Calculated properties

## TiO₂, slab cut parallel to the (001) plane, about 14 Å thick, with Se for the outermost O
LDA results
E_vac − E_VBM: 6.8 eV

## (100)-oriented Cu₂As surface (P4/nmm, tetragonal), 9.4 Å film
r2SCAN+rVV10 results
remark: doubtful: it includes the strain energy of another functional's geometry
surface energy per unit area: 1.1 J m-2

## (001)-oriented B27 TiSi surface, 9.9 Å film
PBE results
work function Φ: 4.1 eV

## Hf2S3Se (Cm), sheet, 1 layer
LDA results
remark: doubtful
E_vac − E_VBM: 6.2 eV